DFT results

We ran DFT (LDA) on Sc<sub>2</sub>GaIn<sub>3</sub>N<sub>6</sub> (space group C2/m, #12) (remark: doubtful: it includes the strain energy of another functional's geometry) and found that its ΔE<sub>mix</sub> vs. R-3m ScInN<sub>2</sub> and R-3m GaInN<sub>2</sub> is 11.40 meV/atom.